InK2CsCl6 [R3], -1% biaxial strain in the (0001) plane by SG4 → mean electronic relative permittivity 2.498, long-wavelength refractive index (mean over directions) 1.581, birefringence (extraordinary less ordinary index) -0.003
Cr2W [Fmmm] by revTPSS → density of states within about 0.4 eV of the Fermi level 0.703 states/eV per atom